Simulation summary

- clean W(110) surface, surface W atom (bonded to 10 W, and to N of the adsorbate; 0.1 Å above the adsorbate-free surface's top heavy atom; one of 3 alike) beside the adsorbed product of the step Hf(NMe2)4 → Hf(NMe2)3* + NMe2*, adsorbed at a surface density of 0.88 × 10¹⁴ per cm²: r²SCAN ΔSCF on r²SCAN+rVV10 geometries (remark: its lab check passed, but had no case like this; the product may have lower forms) core-level W 4f7/2 binding energy (from the Fermi level, calibrated to one measured line) 31.20 eV, core-level W 4f7/2 binding-energy shift (relative to the substrate's own line) -0.19 eV, initial-state part of the W 4f7/2 shift (relative to the substrate's own line) -0.02 eV, final-state (screening) part of the W 4f7/2 shift (relative to the substrate's own line) -0.17 eV